Computed values

Q: What does PBEsol give for an adsorbed Ta monomer at a type-B step (triangular microfacet) on Cu(111) (remark: the same calculation in r2SCAN+rVV10 missed its lab check on metal adatoms; the adatom is metastable, as it's lower once it enters or rearranges the surface; functionals disagree on its spin)?
A: The step-foot adsorption energy, E_ads = E(slab+atom) − E(slab) − E(atom) is -6.161 eV.

Q: What does r2SCAN+rVV10 give for a lone Ru adatom at an A step (square microfacet) of Ru(0001), with Al at every third step-edge site (remark: this method missed its lab check on metal adatoms; the slab's magnetism may be an artefact; the added element's arrangement is assumed)?
A: The step-foot adsorption energy, E_ads = E(slab+atom) − E(slab) − E(atom) is -6.330 eV.

Task: estimate the PBEsol result for a lone rhodium adatom at an A step on Rh(111) whose edge has germanium in every second site (remark: the same calculation in r2SCAN+rVV10 missed its lab check on metal adatoms; the adatom is metastable, as it's lower once it enters or rearranges the surface; the added element's arrangement is assumed).
Answer: step-foot adsorption energy, E_ads = E(slab+atom) − E(slab) − E(atom) -6.191 eV

Task: estimate the r2SCAN+rVV10 result for a single Ir adatom at an Ti-substituted B-type step of Ir(111), with every second edge atom replaced by Ti (remark: this method missed its lab check on metal adatoms; the adatom is metastable, as it's lower once it enters or rearranges the surface; the added element's arrangement is assumed).
Answer: step-foot adsorption energy, E_ads = E(slab+atom) − E(slab) − E(atom) -6.684 eV